First-principles data

threefold N beside Nb in HfO2, 3 nm on 1 nm of SiO2 by VASP (PBEsol, Makov-Payne) -> log10 of the threshold drift in mV -0.386, log10 of the gate leakage in A/cm² -2.16, log10 of the telegraph noise in µV 2.13